Simulation summary

| formula | space group | method | calculated lowest direct bandgap [eV] |
|---|---|---|---|
| PbBiVO5 | P-1 | PBEsol | 2.833 |